Simulation summary

When MoTaW (Fmm2) is calculated with DFT (PBEsol), the volume is 16.1 A^3/atom.

When Ba2HfPbO6 (P4/mmm) is calculated with DFT (PBEsol), the volume is 15.0 A^3/atom.